{"compound": "wurtzite BeTe", "space_group": "P63mc", "method": "PBEsol on HSE06 bands + spin-orbit coupling", "remark": "doubtful", "μn (directional avg., T = 300 K) [cm²/(V s)]": 210.1, "μn (⊥ c, T = 300 K) [cm²/(V s)]": 277.0, "electron mobility parallel to c at 300 K [cm²/(V s)]": 76.33, "mean mobility of electrons parallel to the strained plane at T = 300 K [cm²/(V s)]": 277.0, "μe at 300 K (⊥ strained plane) [cm²/(V s)]": 76.33, "hole drift mobility μp (⊥ c, T = 300 K) [cm²/(V s)]": 982.3, "lab value": "BeTe (zincblende, F-43m): hole mobility = 20 cm²/(V s) (298 K)"}
{"compound": "alpha-silver gallium oxide", "space_group": "R-3m, #166", "system": "P = 2.5 GPa", "method": "PBEsol on HSE06 bands + spin-orbit coupling", "μn (directional avg., T = 300 K) [cm²/(V s)]": 236.2, "μn (⊥ c, T = 300 K) [cm²/(V s)]": 182.3, "electron mobility parallel to c at 300 K [cm²/(V s)]": 344.0, "hole mobility μh at 300 K (averaged over directions) [cm²/(V s)]": 30.62, "hole drift mobility μp (⊥ c, T = 300 K) [cm²/(V s)]": 31.13, "c-axis hole mobility at 300 K [cm²/(V s)]": 29.60}
{"compound": "AlB2N3", "space_group": "I-4m2", "method": "PBEsol on HSE06 bands + spin-orbit coupling", "μn (directional avg., T = 300 K) [cm²/(V s)]": 584.3, "μn (⊥ c, T = 300 K) [cm²/(V s)]": 539.4, "electron mobility parallel to c at 300 K [cm²/(V s)]": 674.1, "mean mobility of electrons parallel to the strained plane at T = 300 K [cm²/(V s)]": 606.8, "μe at 300 K (⊥ strained plane) [cm²/(V s)]": 539.4, "hole mobility μh at 300 K (averaged over directions) [cm²/(V s)]": 87.02}
{"compound": "gallium(II) sulfide (GaS)", "space_group": "R-3m, #166", "method": "PBEsol on HSE06 bands + spin-orbit coupling", "remark": "doubtful", "μn (directional avg., T = 300 K) [cm²/(V s)]": 76.79, "μn (⊥ c, T = 300 K) [cm²/(V s)]": 67.89, "electron mobility parallel to c at 300 K [cm²/(V s)]": 94.59, "electron mobility μe in the loading direction at T = 300 K [cm²/(V s)]": 67.89, "mean electron mobility transverse to the applied stress at 300 K [cm²/(V s)]": 81.24, "hole mobility μh at 300 K (averaged over directions) [cm²/(V s)]": 67.76, "lab value": "GaS (P63/mmc): electron mobility = 25 cm²/(V s) (single crystal, 298 K, Hall mobility, n-type, under illumination, photo-Hall effect), electron mobility = 12 cm²/(V s) (Hall mobility), hole mobility = 80 cm²/(V s)"}
{"compound": "hexagonal cadmium telluride", "system": "(11-20) in-plane biaxial strain of +0.75%", "method": "PBEsol on HSE06 bands + spin-orbit coupling", "μn (directional avg., T = 300 K) [cm²/(V s)]": 1174, "mean mobility of electrons parallel to the strained plane at T = 300 K [cm²/(V s)]": 1188, "μe at 300 K (⊥ strained plane) [cm²/(V s)]": 1146, "hole mobility μh at 300 K (averaged over directions) [cm²/(V s)]": 92.65, "mean in-plane hole mobility at 300 K (plane of strain) [cm²/(V s)]": 72.50, "component of the hole mobility tensor normal to the strained plane at 300 K [cm²/(V s)]": 133.0, "lab value": "CdTe (F-43m): hole mobility = 100 cm²/(V s) (300 K, undoped); unstrained CdTe (zinc blende, F-43m): electron mobility = 1000 cm²/(V s) (approximate)"}
{"compound": "GaAl2P2As", "space_group": "P3m1, #156", "method": "PBEsol on HSE06 bands + spin-orbit coupling", "μn (directional avg., T = 300 K) [cm²/(V s)]": 405.2, "μn (⊥ c, T = 300 K) [cm²/(V s)]": 404.5, "electron mobility parallel to c at 300 K [cm²/(V s)]": 406.8, "mean mobility of electrons parallel to the strained plane at T = 300 K [cm²/(V s)]": 404.5, "μe at 300 K (⊥ strained plane) [cm²/(V s)]": 406.8, "hole mobility μh at 300 K (averaged over directions) [cm²/(V s)]": 202.3}
{"compound": "tellurium disulfide (TeS2)", "space_group": "C2, #5", "system": "(100) in-plane biaxial strain of +1.2%", "method": "PBEsol on HSE06 bands + spin-orbit coupling", "μn (directional avg., T = 300 K) [cm²/(V s)]": 22.43, "mean mobility of electrons parallel to the strained plane at T = 300 K [cm²/(V s)]": 26.52, "μe at 300 K (⊥ strained plane) [cm²/(V s)]": 14.24, "hole mobility μh at 300 K (averaged over directions) [cm²/(V s)]": 54.44, "mean in-plane hole mobility at 300 K (plane of strain) [cm²/(V s)]": 66.70, "component of the hole mobility tensor normal to the strained plane at 300 K [cm²/(V s)]": 29.91}
{"compound": "Al3P2As", "space_group": "I-4m2, #119", "system": "(001) in-plane biaxial strain of +3%", "method": "PBEsol on HSE06 bands + spin-orbit coupling", "μn (directional avg., T = 300 K) [cm²/(V s)]": 544.2, "mean mobility of electrons parallel to the strained plane at T = 300 K [cm²/(V s)]": 687.3, "μe at 300 K (⊥ strained plane) [cm²/(V s)]": 258.1, "hole mobility μh at 300 K (averaged over directions) [cm²/(V s)]": 350.6, "mean in-plane hole mobility at 300 K (plane of strain) [cm²/(V s)]": 280.3, "component of the hole mobility tensor normal to the strained plane at 300 K [cm²/(V s)]": 491.1}
{"compound": "B3NP2", "space_group": "Imm2, #44", "method": "PBEsol on HSE06 bands + spin-orbit coupling", "μn (directional avg., T = 300 K) [cm²/(V s)]": 502.8, "electron mobility μe in the loading direction at T = 300 K [cm²/(V s)]": 831.5, "mean electron mobility transverse to the applied stress at 300 K [cm²/(V s)]": 338.5, "hole mobility parallel to the applied stress at 300 K [cm²/(V s)]": 200.9}
{"compound": "IGZO (InGaZnO4)", "space_group": "R3m, #160", "system": "(0001) in-plane biaxial strain of -3%", "method": "PBEsol on HSE06 bands + spin-orbit coupling", "μn (directional avg., T = 300 K) [cm²/(V s)]": 325.6, "mean mobility of electrons parallel to the strained plane at T = 300 K [cm²/(V s)]": 334.3, "μe at 300 K (⊥ strained plane) [cm²/(V s)]": 308.4, "lab value": "InGaZnO4 (amorphous): electron mobility = 2.5 cm²/(V s) (Hall mobility, low-quality film (low laser fluence), as deposited, 3-5e19 carriers per cm3)"}
{"compound": "Si4C3Ge", "space_group": "I-42m", "system": "-0.8% uniaxial strain along [001]", "method": "PBEsol on HSE06 bands + spin-orbit coupling", "remark": "doubtful", "μn (directional avg., T = 300 K) [cm²/(V s)]": 2544, "electron mobility μe in the loading direction at T = 300 K [cm²/(V s)]": 1679, "mean electron mobility transverse to the applied stress at 300 K [cm²/(V s)]": 2976, "hole mobility μh at 300 K (averaged over directions) [cm²/(V s)]": 207.2, "hole mobility parallel to the applied stress at 300 K [cm²/(V s)]": 162.6, "mean hole mobility transverse to the applied stress at 300 K [cm²/(V s)]": 229.5}
{"compound": "KNaZn2P2", "space_group": "P-3m1", "method": "PBEsol on HSE06 bands + spin-orbit coupling", "μn (directional avg., T = 300 K) [cm²/(V s)]": 443.8, "μn (⊥ c, T = 300 K) [cm²/(V s)]": 517.3, "electron mobility parallel to c at 300 K [cm²/(V s)]": 297.0, "hole mobility μh at 300 K (averaged over directions) [cm²/(V s)]": 66.89, "hole drift mobility μp (⊥ c, T = 300 K) [cm²/(V s)]": 96.90, "c-axis hole mobility at 300 K [cm²/(V s)]": 6.876}
{"compound": "ordered Mg0.75Zn0.25O", "space_group": "Pm-3m, #221", "system": "uniaxially strained by -4.5% along [111]", "method": "PBEsol on HSE06 bands + spin-orbit coupling", "μn (directional avg., T = 300 K) [cm²/(V s)]": 333.0, "electron mobility μe in the loading direction at T = 300 K [cm²/(V s)]": 321.6, "mean electron mobility transverse to the applied stress at 300 K [cm²/(V s)]": 338.6}
{"compound": "In2AlP3", "space_group": "P3m1, #156", "method": "PBEsol on HSE06 bands + spin-orbit coupling", "μn (directional avg., T = 300 K) [cm²/(V s)]": 1920, "μn (⊥ c, T = 300 K) [cm²/(V s)]": 1956, "electron mobility parallel to c at 300 K [cm²/(V s)]": 1849, "hole mobility μh at 300 K (averaged over directions) [cm²/(V s)]": 180.6, "hole drift mobility μp (⊥ c, T = 300 K) [cm²/(V s)]": 238.4, "c-axis hole mobility at 300 K [cm²/(V s)]": 64.91}
{"compound": "GaBNAs", "space_group": "P-6m2", "system": "+1% biaxial strain in the (0001) plane", "method": "PBEsol on HSE06 bands + spin-orbit coupling", "μn (directional avg., T = 300 K) [cm²/(V s)]": 1613, "mean mobility of electrons parallel to the strained plane at T = 300 K [cm²/(V s)]": 2290, "μe at 300 K (⊥ strained plane) [cm²/(V s)]": 258.9, "hole mobility μh at 300 K (averaged over directions) [cm²/(V s)]": 760.7, "mean in-plane hole mobility at 300 K (plane of strain) [cm²/(V s)]": 1087, "component of the hole mobility tensor normal to the strained plane at 300 K [cm²/(V s)]": 108.0}
{"compound": "ordered In0.5Ga0.5N", "space_group": "R3m, #160", "system": "P = 4 GPa", "method": "PBEsol on HSE06 bands + spin-orbit coupling", "μn (directional avg., T = 300 K) [cm²/(V s)]": 2772, "μn (⊥ c, T = 300 K) [cm²/(V s)]": 2687, "electron mobility parallel to c at 300 K [cm²/(V s)]": 2942, "hole mobility μh at 300 K (averaged over directions) [cm²/(V s)]": 93.88, "hole drift mobility μp (⊥ c, T = 300 K) [cm²/(V s)]": 122.2, "c-axis hole mobility at 300 K [cm²/(V s)]": 37.24}